First-principles data

Compound & Space group & System & Theory & Remark & E$_{form}$ [eV] \\
\hline
tetragonal intermetallic YPd$_{5}$Ga & P4/mmm & neutral missing yttrium atom (v$_\text{Y}$), vs. pure elements, 28 atoms/cell & DFT-HSE06 & doubtful: it includes the strain energy of another functional's geometry & 5.8 \\